We ran SCAN on W2Mo (Fmmm, #69) and found that its density of states within about 0.2 eV of the Fermi level is 0.451 states/eV per atom and its mean Fermi velocity is 8.152 10⁵ m/s.
We ran WC on HfTaB2 (P4/mmm, #123) (in the HfTaC2 lattice) and found that its density of states within about 0.2 eV of the Fermi level is 0.284 states/eV per atom and its mean Fermi velocity is 8.272 10⁵ m/s.